Computed values

transition-state theory on HSE06-D3(BJ)//r2SCAN+rVV10 with a ωB97M-V cluster correction predicts that the etch step (*O)3Si(SH) + HF(g) → (*O)2SiF(SH) + *OH (HF breaking the Si-O back bond) on (101)-oriented α-cristobalite SiO<sub>2</sub> with 4.9 single surface silanol groups per square nanometer (simulation cell of 1.63 nm²) (remark: r2SCAN+rVV10 missed its lab check on barriers) has a common logarithm of the rate in s⁻¹ per empty site for crossing the barrier from the gas at 1 Torr and 25 °C of -12.8, a common logarithm of the rate in s⁻¹ per empty site for crossing the barrier from the gas at 1 Torr and 250 °C of -6.4, a common logarithm of the rate in s⁻¹ per empty site for crossing the barrier from the gas at 1 Torr and 600 °C of -3.0, a log₁₀ of the surface reaction rate constant k (s⁻¹) from the adsorbed state at 25 °C of -11.1, a log₁₀ of the surface reaction rate constant k (s⁻¹) from the adsorbed state at 250 °C of -1.3 and a log₁₀ of the surface reaction rate constant k (s⁻¹) from the adsorbed state at 600 °C of 4.0.
transition-state theory on HSE06-D3(BJ)//r2SCAN+rVV10 with a ωB97M-V cluster correction predicts that the reaction BCl3(g) → BCl2* + Cl* (dissociative adsorption) at the two atoms of one dimer (bare Si and bare Si) on otherwise Cl-terminated Si(001)-(2×1) (in-plane supercell area of 2.36 nm²) (remark: r2SCAN+rVV10 missed its lab check on barriers; a barrierless path may exist) has a log_10 r for barrier crossing from the gas phase (r in s⁻¹ per unoccupied site, p = 1 Torr, T = 400 °C) of 2.8, a log_10 r for barrier crossing from the gas phase (r in s⁻¹ per unoccupied site, p = 1 Torr, T = 600 °C) of 2.6, a log_10 r for barrier crossing from the gas phase (r in s⁻¹ per unoccupied site, p = 1 Torr, T = 800 °C) of 2.6, a log_10 r for barrier crossing from the gas phase (r in s⁻¹ per unoccupied site, p = 1 Torr, T = 1000 °C) of 2.6, a log10 k for the surface reaction of the adsorbed reactant (k in s⁻¹, 400 °C) of 10.7 and a log10 k for the surface reaction of the adsorbed reactant (k in s⁻¹, 600 °C) of 11.0.